First-principles data

r²SCAN gives an O atom (bonded to 1 In and 3 Zn; 3.45 Å from the defect) at an O vacancy (charge 0; the missing O was bonded to 1 In and 3 Zn; nearest metals In at 1.7 Å, Zn at 1.8 Å, Zn at 2.1 Å, Zn at 2.5 Å and In at 3.3 Å) in amorphous In-Zn oxide (In:Zn = 1:3) (remark: such values missed their lab check; a learned potential made the glass; it may ionize in a larger cell) a quadrupole coupling C_Q of ¹⁷O of 2.22 MHz and a field-gradient asymmetry η of 0.71. LAK on r²SCAN geometries gives an O atom (bonded to 2 In and 1 Zn; 3.81 Å from the defect) at an O vacancy with one H 2.5 Å away (charge -1; as H on metal; the missing O was bonded to 2 In and 1 Ga; the metals nearest to the vacant site are In at 1.4 Å, Ga at 1.6 Å, In at 2.2 Å, In at 3.2 Å and In at 3.5 Å) in amorphous mixed oxide of indium, gallium and zinc in the atomic proportions 10:1:1 (remark: such values missed their lab check; a learned potential made the glass; metals trap two of the electrons, and in HSE06 such forms are almost never as stable as charge +1) a quadrupole coupling C_Q of ¹⁷O of 3.29 MHz. HSE06 on r²SCAN geometries predicts that an O atom (bonded to 2 In and 1 Zn; 2.79 Å from the defect) at an O vacancy (charge +2; the missing O was bonded to 2 In and 2 Zn; nearest metals Zn at 2.3 Å, In at 2.4 Å, In at 2.4 Å, Zn at 2.7 Å and In at 3.8 Å) in amorphous ternary oxide containing indium and zinc in a mole ratio of 5 to 1 (remark: such values missed their lab check; a learned potential made the glass) has a quadrupole coupling C_Q of ¹⁷O of 5.11 MHz. r²SCAN predicts that an O atom (bonded to 1 In, 1 Ga and 2 Zn; 3.51 Å from the defect) at interstitial H (charge +1; as a hydroxyl; nearest metals Zn at 2.6 Å, In at 2.6 Å, Ga at 2.6 Å, In at 2.7 Å and Zn at 2.8 Å) in am-InGaZnO₄ (remark: such values missed their lab check; a learned potential made the glass; includes a lasting rearrangement of the glass) has a quadrupole coupling C_Q of ¹⁷O of 3.18 MHz and a field-gradient asymmetry η of 0.30. HSE06 on r²SCAN geometries predicts that an O atom (bonded to 4 Zn; 3.64 Å from the defect) at an O vacancy (charge +2; the missing O was bonded to 1 Ga and 2 Zn; nearest metals Ga at 2.4 Å, Zn at 2.7 Å, Zn at 2.7 Å, Zn at 2.7 Å and Zn at 2.8 Å) in amorphous ternary oxide containing gallium and zinc in a mole ratio of 1 to 5 (remark: such values missed their lab check; a learned potential made the glass) has a quadrupole coupling C_Q of ¹⁷O of -1.72 MHz. LAK on r²SCAN geometries predicts that an O atom (bonded to 2 In, 1 Ga and 1 Zn; 2.88 Å from the defect) at an O vacancy (charge +2; the missing O was bonded to 2 In, 1 Ga and 1 Zn; nearest metals Ga at 1.6 Å, Zn at 1.9 Å, In at 2.5 Å, In at 2.7 Å and In at 3.3 Å) in amorphous In-Ga-Zn oxide (In:Ga:Zn = 2:1:2) (remark: such values missed their lab check; a learned potential made the glass; includes a lasting rearrangement of the glass) has a quadrupole coupling C_Q of ¹⁷O of -3.05 MHz. HSE06 on r²SCAN geometries gives an O atom (bonded to 3 In and 1 Ga; 2.35 Å from the defect) at an O vacancy holding two H (charge +2; as one H on metal and a hydroxyl; the missing O was bonded to 1 In and 2 Ga; nearest metals Ga at 2.0 Å, Ga at 2.1 Å, In at 2.4 Å, In at 3.0 Å and Ga at 3.7 Å) in amorphous ternary oxide containing indium and gallium in a mole ratio of 2 to 1 (remark: such values missed their lab check; a learned potential made the glass) a quadrupole coupling C_Q of ¹⁷O of 3.63 MHz. r²SCAN gives an O atom (bonded to 3 Ga; 3.49 Å from the defect) at an O vacancy holding one H (charge -1; as H on metal; the missing O was bonded to 1 In, 2 Ga and 1 Zn; nearest metals In at 1.6 Å, Ga at 2.0 Å, Ga at 2.1 Å, Zn at 2.7 Å and Ga at 3.5 Å) in amorphous mixed oxide of indium, gallium and zinc in the atomic proportions 2:3:1 (remark: such values missed their lab check; a learned potential made the glass; it may ionize in a larger cell; metals trap two of the electrons, and in HSE06 such forms are almost never as stable as charge +1) a quadrupole coupling C_Q of ¹⁷O of 4.89 MHz and a field-gradient asymmetry η of 0.38. HSE06 on r²SCAN geometries predicts that an O atom (bonded to 2 Ga and 1 Zn; 3.11 Å from the defect) at an O vacancy (charge 0; the missing O was bonded to 1 Ga and 2 Zn; nearest metals Ga at 1.5 Å, Zn at 1.8 Å, Zn at 2.1 Å, Ga at 2.8 Å and Ga at 3.3 Å) in amorphous ternary oxide containing gallium and zinc in a mole ratio of 1 to 1 (remark: such values missed their lab check; a learned potential made the glass) has a quadrupole coupling C_Q of ¹⁷O of 5.11 MHz. LAK on r²SCAN geometries gives an O atom (bonded to 1 In and 2 Ga; 2.41 Å from the defect) at an O vacancy with two H 4.2 and 7.2 Å away (charge +2; as one H on metal and a hydroxyl; the missing O was bonded to 3 Ga; the metals nearest to the vacant site are Ga at 1.9 Å, Ga at 2.2 Å, Ga at 2.3 Å, Ga at 3.0 Å and Ga at 3.0 Å) in amorphous ternary oxide containing indium and gallium in a mole ratio of 1 to 5 (remark: such values missed their lab check; a learned potential made the glass) a quadrupole coupling C_Q of ¹⁷O of 4.08 MHz. HSE06 on r²SCAN geometries gives an O atom (bonded to 3 In at 2.05 to 2.08 Å) in amorphous In-Ga oxide (In:Ga = 1:1) (defect-free, quenched sample 5) (remark: such values missed their lab check; a learned potential made the glass) a quadrupole coupling C_Q of ¹⁷O of 5.95 MHz. HSE06 on r²SCAN geometries gives an O atom (bonded to 3 In and 1 Ga; 3.21 Å from the defect) at an O vacancy holding one H (charge +1; as H on metal; the missing O was bonded to 3 In and 1 Zn; nearest metals In at 2.0 Å, Zn at 2.0 Å, In at 2.3 Å, In at 2.4 Å and Ga at 3.2 Å) in amorphous mixed oxide of indium, gallium and zinc in the atomic proportions 2:1:1 (remark: such values missed their lab check; a learned potential made the glass) a quadrupole coupling C_Q of ¹⁷O of 1.80 MHz. LAK on r²SCAN geometries gives an O atom (bonded to 3 In and 1 Ga; 3.01 Å from the defect) at an O vacancy (charge 0; the missing O was bonded to 1 In, 1 Ga and 1 Zn; nearest metals Ga at 1.7 Å, In at 1.8 Å, Zn at 1.9 Å, Ga at 3.7 Å and In at 4.0 Å) in amorphous mixed oxide of indium, gallium and zinc in the atomic proportions 1:2:1 (remark: such values missed their lab check; a learned potential made the glass) a quadrupole coupling C_Q of ¹⁷O of -2.76 MHz. HSE06 on r²SCAN geometries predicts that an O atom (bonded to 3 Ga; 2.96 Å from the defect) at interstitial H (charge -1; as H on metal; nearest metals Ga at 1.5 Å, Ga at 2.7 Å, Ga at 2.8 Å, Ga at 3.2 Å and Zn at 3.4 Å) in amorphous ternary oxide containing gallium and zinc in a mole ratio of 5 to 1 (remark: such values missed their lab check; a learned potential made the glass; usually not the lowest form at this charge) has a quadrupole coupling C_Q of ¹⁷O of 6.43 MHz. HSE06 on r²SCAN geometries gives an O atom (bonded to 2 In and 1 Ga at 1.84 to 2.27 Å) in amorphous In-Ga-Zn oxide (In:Ga:Zn = 1:4:1) (defect-free, quenched sample 5) (remark: such values missed their lab check; a learned potential made the glass) a quadrupole coupling C_Q of ¹⁷O of 5.92 MHz. r²SCAN gives an O atom (neighbours Zn at 2.01 Å (which has 4 O), Zn at 2.01 Å (5 O), In at 2.14 Å (6 O), In at 2.22 Å (6 O); 3.49 Å from the defect) at an O vacancy holding one H (charge +1; as H on metal; the missing O was bonded to 2 In and 2 Zn; nearest metals Zn at 1.9 Å, In at 2.1 Å, In at 2.2 Å, Zn at 2.7 Å and Zn at 3.4 Å) in amorphous ternary oxide containing indium and zinc in a mole ratio of 1 to 2 (remark: such values missed their lab check; a learned potential made the glass; includes a lasting rearrangement of the glass) a quadrupole coupling C_Q of ¹⁷O of 1.91 MHz and a field-gradient asymmetry η of 0.39. HSE06 on r²SCAN geometries predicts that an O atom (bonded to 4 In at 2.15 to 2.56 Å) in amorphous mixed oxide of indium, gallium and zinc in the atomic proportions 3:2:1 (undefected host, quenched structure no. 3) (remark: such values missed their lab check; a learned potential made the glass) has a quadrupole coupling C_Q of ¹⁷O of 3.78 MHz. LAK on r²SCAN geometries predicts that an O atom (bonded to 4 In; 3.31 Å from the defect) at an O vacancy (charge +2; the missing O was bonded to 2 In and 1 Ga; nearest metals Ga at 2.3 Å, In at 2.5 Å, In at 2.5 Å, Ga at 2.6 Å and In at 2.9 Å) in amorphous ternary oxide containing indium and gallium in a mole ratio of 3 to 1 (remark: such values missed their lab check; a learned potential made the glass) has a quadrupole coupling C_Q of ¹⁷O of -1.60 MHz. LAK on r²SCAN geometries gives an O atom (of a hydroxyl; neighbours Zn at 2.06 Å (which has 4 O), Zn at 2.08 Å (4 O), Zn at 2.08 Å (4 O); H at 0.968 Å; 0.97 Å from the defect) at interstitial H (charge -1; as a hydroxyl; nearest metals Zn at 2.4 Å, Zn at 2.6 Å, Zn at 2.6 Å, Zn at 2.6 Å and Zn at 2.7 Å) in amorphous ternary oxide containing gallium and zinc in a mole ratio of 1 to 2 (remark: such values missed their lab check; a learned potential made the glass; metals trap two of the electrons, and in HSE06 such forms are almost never as stable as charge +1; includes a lasting rearrangement of the glass) a quadrupole coupling C_Q of ¹⁷O of -7.01 MHz and a field-gradient asymmetry η of 0.47. LAK on r²SCAN geometries gives an O atom (bonded to 3 Ga; 3.19 Å from the defect) at an O vacancy holding one H (charge +1; as H on metal; the missing O was bonded to 3 Ga; nearest metals Ga at 1.8 Å, Ga at 2.2 Å, Ga at 2.3 Å, Ga at 3.1 Å and Ga at 3.6 Å) in am-Ga₂O₃ (remark: such values missed their lab check; a learned potential made the glass) a quadrupole coupling C_Q of ¹⁷O of 3.67 MHz. r²SCAN gives an O atom (bonded to 2 In and 1 Zn; 3.69 Å from the defect) at an O vacancy with one H 4.3 Å away (charge -1; as H on metal; the missing O was bonded to 2 In and 2 Zn; the metals nearest to the vacant site are In at 1.7 Å, Zn at 1.9 Å, Zn at 2.0 Å, Zn at 2.6 Å and Zn at 3.3 Å) in amorphous In-Ga-Zn oxide (In:Ga:Zn = 1:1:2) (remark: such values missed their lab check; a learned potential made the glass; it may ionize in a larger cell; metals trap two of the electrons, and in HSE06 such forms are almost never as stable as charge +1; includes a lasting rearrangement of the glass; the sign means little, as η is near 1) a quadrupole coupling C_Q of ¹⁷O of 2.89 MHz and a field-gradient asymmetry η of 0.94. HSE06 on r²SCAN geometries predicts that an O atom (bonded to 3 In and 1 Ga; 2.76 Å from the defect) at interstitial H (charge -1; as a hydroxyl; nearest metals Zn at 2.4 Å, Ga at 2.4 Å, In at 2.6 Å, In at 2.8 Å and Zn at 3.0 Å) in amorphous mixed oxide of indium, gallium and zinc in the atomic proportions 2:1:3 (remark: such values missed their lab check; a learned potential made the glass; metals trap two of the electrons, and in HSE06 such forms are almost never as stable as charge +1) has a quadrupole coupling C_Q of ¹⁷O of -3.09 MHz. HSE06 on r²SCAN geometries gives an O atom (bonded to 2 Ga and 1 Zn at 1.84 to 1.94 Å) in amorphous Ga-Zn oxide (Ga:Zn = 2:1) (defect-free, quenched sample 8) (remark: such values missed their lab check; a learned potential made the glass) a quadrupole coupling C_Q of ¹⁷O of 4.56 MHz. r²SCAN predicts that an O atom (bonded to 2 In and 1 Zn at 1.89 to 2.09 Å) in amorphous mixed oxide of indium, gallium and zinc in the atomic proportions 3:1:1 (undefected host, quenched structure no. 8) (remark: such values missed their lab check; a learned potential made the glass) has a quadrupole coupling C_Q of ¹⁷O of 4.51 MHz and a field-gradient asymmetry η of 0.38. r²SCAN gives an O atom (bonded to 1 In, 1 Ga and 1 Zn; to 1 In, 1 Ga and 2 Zn without the defect; 2.85 Å from the defect) at an O vacancy holding one H (charge -1; as H on metal; the missing O was bonded to 1 In and 2 Zn; nearest metals Zn at 1.8 Å, Zn at 2.0 Å, In at 2.1 Å, In at 3.3 Å and Ga at 3.4 Å) in amorphous mixed oxide of indium, gallium and zinc in the atomic proportions 3:1:2 (remark: such values missed their lab check; a learned potential made the glass; it may ionize in a larger cell; metals trap two of the electrons, and in HSE06 such forms are almost never as stable as charge +1) a quadrupole coupling C_Q of ¹⁷O of 4.24 MHz and a field-gradient asymmetry η of 0.79. r²SCAN gives an O atom (bonded to 1 In and 3 Zn; 3.06 Å from the defect) at interstitial H (charge -1; as H on metal; nearest metals Zn at 1.7 Å, In at 1.9 Å, In at 3.1 Å, Zn at 3.2 Å and In at 3.2 Å) in amorphous mixed oxide of indium, gallium and zinc in the atomic proportions 4:1:1 (remark: such values missed their lab check; a learned potential made the glass; usually not the lowest form at this charge) a quadrupole coupling C_Q of ¹⁷O of -1.39 MHz and a field-gradient asymmetry η of 0.69. HSE06 on r²SCAN geometries gives an O atom (bonded to 1 Ga and 3 Zn; 2.78 Å from the defect) at interstitial H (charge -1; as H on metal; nearest metals Zn at 1.7 Å, Zn at 1.8 Å, Zn at 1.9 Å, Zn at 2.4 Å and Ga at 3.1 Å) in amorphous mixed oxide of indium, gallium and zinc in the atomic proportions 1:3:6 (remark: such values missed their lab check; a learned potential made the glass; usually not the lowest form at this charge; includes a lasting rearrangement of the glass) a quadrupole coupling C_Q of ¹⁷O of -3.27 MHz. HSE06 on r²SCAN geometries predicts that an O atom (bonded to 1 In and 3 Zn; 3.02 Å from the defect) at an O vacancy (charge +2; the missing O was bonded to 3 In and 1 Zn; nearest metals Zn at 2.1 Å, In at 2.5 Å, In at 2.6 Å, In at 2.8 Å and Zn at 3.1 Å) in amorphous mixed oxide of indium, gallium and zinc in the atomic proportions 5:1:3 (remark: such values missed their lab check; a learned potential made the glass; includes a lasting rearrangement of the glass; the sign means little, as η is near 1) has a quadrupole coupling C_Q of ¹⁷O of -2.39 MHz. HSE06 on r²SCAN geometries gives an O atom (bonded to 3 In at 2.08 to 2.12 Å) in amorphous ternary oxide containing indium and zinc in a mole ratio of 1 to 1 (undefected host, quenched structure no. 5) (remark: such values missed their lab check; a learned potential made the glass) a quadrupole coupling C_Q of ¹⁷O of 6.55 MHz. r²SCAN predicts that an O atom (bonded to 2 In and 2 Zn at 1.89 to 2.19 Å) in amorphous ternary oxide containing indium and zinc in a mole ratio of 2 to 1 (undefected host, quenched structure no. 5) (remark: such values missed their lab check; a learned potential made the glass) has a quadrupole coupling C_Q of ¹⁷O of 2.15 MHz and a field-gradient asymmetry η of 0.55.